We ran PBEsol+D3 on silver gold aluminum sulfide (AgAuAl2S4) (I-4, #82) (remark: doubtful: the cell and its end members may not have kept one structure) and found that its AgAlS2–AuAlS2 mixing energy (I-42d endmembers as reference) is 0.371 meV/atom.